Computed values

According to ωB97M-V//ωB97X-D3(BJ), the gas-phase ion-pair formation e⁻ + Ru(NMe2)3 → Ru(NMe2)2⁺ + NMe2⁻ + e⁻ (remark: not checked against measurements) has an E<sub>th</sub> (thermochemical, 0 K) of 8.89 eV.

According to ωB97M-V without VV10//ωB97X-D3(BJ), gaseous Ni(EtCp)H (name: (ethylcyclopentadienyl)hydridonickel) has a permanent electric dipole moment of 1.75 D.

According to PBE0-D3(BJ)/SMD//B3LYP-D4, the aqueous cleavage of the Si-Si bond of SiH(OSiH3)(SiH3)-SiH3 (a cluster model of silicon's native oxide) by F⁻ (3 further explicit waters, etchant at 1 mol/L, an alternative to the lowest path found, associative path) (remark: this method missed its lab check; rough, as a constrained structure stands in for a saddle) has a Gibbs free energy of activation ΔG‡ at 25 °C for the greatest climb from the reactants or any previously reached minimum of 78.5 kJ mol⁻¹.

At the ωB97M-V//PBE0-D3(BJ) level, the gas-phase reaction MoO2(iPr-amd)2 → MoO2(iPr-amd) + iPr-amd (iPr-amd: N,N'-diisopropylacetamidinato) (remark: not checked against measurements) shows a bond dissociation energy at 298 K (as an enthalpy) of 277.6 kJ mol⁻¹, a free energy change ΔG for the reaction at 298 K, 1 bar of 202 kJ mol⁻¹, a free energy change ΔG for the reaction at 500 K, 1 bar of 151 kJ mol⁻¹ and a free energy change ΔG for the reaction at 700 K, 1 bar of 100 kJ mol⁻¹.